{"compound": "orthorhombic Mg₂Rh₃In", "space_group": "Cmmm", "method": "DFT-HSE06", "lowest q = 0 optical phonon frequency ν_opt (minus sign if imaginary) [cm⁻¹]": 90.74}
{"compound": "hexagonal LaFBr₂", "space_group": "P6₃/mmc", "system": "+0.75% uniaxial strain along [11-20]", "method": "r²SCAN+D3(BJ)", "lowest q = 0 optical phonon frequency ν_opt (minus sign if imaginary) [cm⁻¹]": 17.22}
{"compound": "tetragonal Ca₂CuZnO₄", "space_group": "P4/mmm", "method": "DFT-PBEsol", "lowest q = 0 optical phonon frequency ν_opt (minus sign if imaginary) [cm⁻¹]": -109.0}
{"compound": "monoclinic Ca₄PCl₅", "space_group": "C2/m", "method": "DFT-PBEsol", "lowest q = 0 optical phonon frequency ν_opt (minus sign if imaginary) [cm⁻¹]": 56.54, "⟨ε_∞⟩": 3.649, "long-wavelength refractive index n_∞ averaged over polarisation directions": 1.910}
{"compound": "2H-AlP", "method": "DFT-r2SCAN", "lowest q = 0 optical phonon frequency ν_opt (minus sign if imaginary) [cm⁻¹]": 112.0, "orientation-averaged phonon thermal conductivity at 300 K [W/mK]": 99.13, "lattice thermal conductivity perpendicular to the c axis at 300 K [W/mK]": 101.8, "c-axis κ_lat at 300 K [W/mK]": 93.87, "average lattice thermal conductivity of the isotopically pure crystal at 300 K [W/mK]": 99.13, "lab value": "AlP (F-43m): thermal conductivity = 0.9 W/(cm K) (300 K); AlP (cubic, F-43m): thermal conductivity = 92 W/(m K)"}
{"compound": "trigonal PdZn₂", "space_group": "P3̄m1", "method": "PET-OMat-S (machine-learned potential)", "lowest q = 0 optical phonon frequency ν_opt (minus sign if imaginary) [cm⁻¹]": 81.39}
{"compound": "monoclinic LaS₂", "space_group": "C2/m", "method": "DFT-r2SCAN", "lowest q = 0 optical phonon frequency ν_opt (minus sign if imaginary) [cm⁻¹]": 70.60}
{"compound": "tetragonal Sb₂O₂Se", "space_group": "I4/mmm", "method": "N12", "lowest q = 0 optical phonon frequency ν_opt (minus sign if imaginary) [cm⁻¹]": -86.37}
{"compound": "rhombohedral ZnSiF₆", "space_group": "R3̄", "method": "DFT-r2SCAN", "lowest q = 0 optical phonon frequency ν_opt (minus sign if imaginary) [cm⁻¹]": 131.7, "⟨ε_∞⟩": 2.094, "long-wavelength refractive index n_∞ averaged over polarisation directions": 1.447, "refractive index difference n_e − n_o": 0.006}
{"compound": "trigonal Ga₆NP₂As₃", "space_group": "P3m1", "method": "PET-OMat-S (machine-learned potential)", "lowest q = 0 optical phonon frequency ν_opt (minus sign if imaginary) [cm⁻¹]": 40.34}
{"compound": "tetragonal BaAl₂Sn₂", "space_group": "I4/mmm", "method": "DFT-HSE06", "remark": "doubtful: it relaxed to a cell whose proportions differ from the given one's by over 8%", "lowest q = 0 optical phonon frequency ν_opt (minus sign if imaginary) [cm⁻¹]": 53.57}
{"compound": "cubic Ta₃NbCo₄Ge₄", "space_group": "P4̄3m", "system": "+1% uniaxial strain along [110], other dimensions held", "method": "HSE12", "lowest q = 0 optical phonon frequency ν_opt (minus sign if imaginary) [cm⁻¹]": 118.7}